| Formula | Space group | System | Functional | Result |
|---|---|---|---|---|
| BiAsSTe2 | - | 2D sheet | PBE | ⟨dNN⟩ 2.848 Å; thickness d from the bottommost to the topmost atom 7.030 Å; lattice constant a 4.129 Å; mean distance d_avg of the 6 nearest atoms from the As site 2.932 Å |
| MoTa | R-3m | (0001) in-plane biaxial strain of +4.5%, no out-of-plane cell relaxation | r²SCAN | ⟨dNN⟩ 2.758 Å; shortest Ta–neighbor distance in the first coordination shell 2.758 Å; longest Ta bond length in the first coordination shell 2.913 Å |
| LuNi2B2C | I4/mmm | +3.6% biaxial strain in the (110) plane, other dimensions held | PBEsol | ⟨dNN⟩ 1.868 Å; shortest C–neighbor distance in the first coordination shell 1.517 Å; longest C bond length in the first coordination shell 1.517 Å |
| Bi2Te2Se | - | sheet, -2% biaxial strain in its plane | PBEsol | ⟨dNN⟩ 3.021 Å; thickness d from the bottommost to the topmost atom 7.364 Å; shortest Bi–neighbor distance in the first coordination shell 3.012 Å; longest Bi bond length in the first coordination shell 3.057 Å |
| ZrSSe | - | 2D sheet | PBEsol | ⟨dNN⟩ 2.589 Å; thickness d from the bottommost to the topmost atom 3.238 Å; lattice constant a 3.682 Å; lattice parameter b 6.374 Å; mean distance d_avg of the 6 nearest atoms from the Zr site 2.611 Å |
| karrooite (Ti2MgO5) | - | sheared by +4.5% between the [010] and [001] axes | PBEsol | ⟨dNN⟩ 1.880 Å; shortest O–neighbor distance in the first coordination shell 1.803 Å; longest O bond length in the first coordination shell 2.258 Å |
| Hf2ZrNb3N6 | P3m1 | +2% biaxial strain in the (0001) plane, other dimensions held | LDA | ⟨dNN⟩ 2.227 Å; shortest Hf–neighbor distance in the first coordination shell 2.226 Å; longest Hf bond length in the first coordination shell 2.247 Å |
| MoVSe4 | - | 2D sheet | PBE | ⟨dNN⟩ 2.512 Å; thickness d from the bottommost to the topmost atom 3.297 Å; lattice constant a 3.314 Å; lattice parameter b 5.784 Å; mean distance d_avg of the 6 nearest atoms from the V site 2.506 Å |
| Ti4S4Te3Se | - | sheet | LDA | ⟨dNN⟩ 2.470 Å; thickness d from the bottommost to the topmost atom 3.190 Å; lattice constant a 6.872 Å; mean distance d_avg of the 6 nearest atoms from the Ti site 2.530 Å |
| Sn2GeSiO8 | Pmmm | (100) in-plane biaxial strain of +2%, no out-of-plane cell relaxation | r²SCAN | ⟨dNN⟩ 1.944 Å; shortest Si–neighbor distance in the first coordination shell 1.883 Å; longest Si bond length in the first coordination shell 1.995 Å |
| ScTiInC | P-6m2 | +5.4% shear strain between [0001] and [11-20] | PBEsol | ⟨dNN⟩ 2.370 Å; shortest Ti–neighbor distance in the first coordination shell 2.105 Å; longest Ti bond length in the first coordination shell 2.116 Å |
| MnFe3Pt4 | I4/mmm | on the lattice of MnFe3Ni4 | PBE | ⟨dNN⟩ 2.528 Å; mean distance d_avg of the 12 nearest atoms from the Pt site 2.532 Å |
| Ga5PAs4 | R3m | (0001) in-plane biaxial strain of +1%, no out-of-plane cell relaxation | PBE | ⟨dNN⟩ 2.471 Å; shortest P–neighbor distance in the first coordination shell 2.396 Å; longest P bond length in the first coordination shell 2.463 Å |
| PbTiSr2O6 | P4/mmm | fixed Ba2TiPbO6 cell | PBEsol | ⟨dNN⟩ 2.181 Å; mean distance d_avg of the 12 nearest atoms from the Sr site 2.918 Å |
| Rh6WTa | P4/mmm | fixed TaWCo6 cell | PBEsol | ⟨dNN⟩ 2.512 Å; mean distance d_avg of the 12 nearest atoms from the Rh site 2.521 Å |
| Cd2PCl | - | 2D sheet, uniaxial ΔL/L0 = +0.8% along the in-plane direction orthogonal to a shortest lattice vector | PBE | ⟨dNN⟩ 2.565 Å; thickness d from the bottommost to the topmost atom 3.809 Å; shortest Cl–neighbor distance in the first coordination shell 2.769 Å; longest Cl bond length in the first coordination shell 2.801 Å; in-plane strain perpendicular to the loading direction -0.623 % |
| Pt2GeSi | Pmc21 | (001) in-plane biaxial strain of +1.5%, no out-of-plane cell relaxation | PBE | ⟨dNN⟩ 2.460 Å; shortest Pt–neighbor distance in the first coordination shell 2.409 Å; longest Pt bond length in the first coordination shell 3.046 Å |
| cubic TiBaO3 | - | sheared by +3.38% between the [001] and [110] axes | PBE | ⟨dNN⟩ 2.168 Å; shortest Ti–neighbor distance in the first coordination shell 2.008 Å; longest Ti bond length in the first coordination shell 2.008 Å |
| TaVH | Cm | +1.5% biaxial strain in the (001) plane, other dimensions held | PBEsol | ⟨dNN⟩ 1.847 Å; shortest H–neighbor distance in the first coordination shell 1.789 Å; longest H bond length in the first coordination shell 1.963 Å |
| Ba3Si6N4O9 | P3 | +3% biaxial strain in the (0001) plane, other dimensions held | PBEsol | ⟨dNN⟩ 1.811 Å; shortest Ba–neighbor distance in the first coordination shell 2.694 Å; longest Ba bond length in the first coordination shell 3.217 Å |
| AlGaIn2As4 | Pmm2 | sheared by +1.2% between the [100] and [001] axes | PBE | ⟨dNN⟩ 2.541 Å; shortest Ga–neighbor distance in the first coordination shell 2.515 Å; longest Ga bond length in the first coordination shell 2.529 Å |
| B1 GeC | - | (001) in-plane biaxial strain of +3%, no out-of-plane cell relaxation | r²SCAN | ⟨dNN⟩ 2.174 Å; shortest C–neighbor distance in the first coordination shell 2.174 Å; longest C bond length in the first coordination shell 2.239 Å |
| InAl5P6 | P3m1 | on the lattice of InAl5As6 | PBEsol | ⟨dNN⟩ 2.463 Å; mean distance d_avg of the 4 nearest atoms from the P site 2.490 Å |
| In2Sc3N5 | I4/mmm | uniaxial [001] strain of +2.25%, laterally clamped | PBE | ⟨dNN⟩ 2.272 Å; shortest Sc–neighbor distance in the first coordination shell 2.239 Å; longest Sc bond length in the first coordination shell 2.388 Å |
| TlAlS2 | P63/mmc | fixed ScTlS2 cell | r²SCAN | ⟨dNN⟩ 2.722 Å; mean distance d_avg of the 6 nearest atoms from the Al site 2.528 Å |
| WTa2 | I4/mmm | on the lattice of WMo2 | PBEsol | ⟨dNN⟩ 2.697 Å; mean distance d_avg of the 8 nearest atoms from the Ta site 2.730 Å |
| Zn2Cd3S3Se2 | Cm | sheared by +3.38% between the [001] and [010] axes | PBEsol | ⟨dNN⟩ 2.407 Å; shortest Se–neighbor distance in the first coordination shell 2.434 Å; longest Se bond length in the first coordination shell 2.628 Å |
| Ni3Co3P2As4 | Cm | (010) in-plane biaxial strain of +1.6%, no out-of-plane cell relaxation | PBEsol | ⟨dNN⟩ 2.252 Å; shortest As–neighbor distance in the first coordination shell 2.269 Å; longest As bond length in the first coordination shell 2.483 Å |
| PbSnSi6 | R3m | fixed SnGeSi6 cell | PBE | ⟨dNN⟩ 2.400 Å; mean distance d_avg of the 4 nearest atoms from the Pb site 2.602 Å |
| AlBAs2 | R3m | fixed AlBP2 cell | PBE | ⟨dNN⟩ 2.106 Å; first-shell ⟨d⟩ at the As site 2.149 Å |
| ZnMg3S2Se2 | P3m1 | fixed Cd3ZnS2Se2 cell | PBEsol | ⟨dNN⟩ 2.509 Å; mean distance d_avg of the 4 nearest atoms from the Mg site 2.553 Å |
| SnGe3Si2N8 | Pm | sheared by +4.5% between the [001] and [010] axes | PBE | ⟨dNN⟩ 1.802 Å; shortest N–neighbor distance in the first coordination shell 1.702 Å; longest N bond length in the first coordination shell 2.033 Å |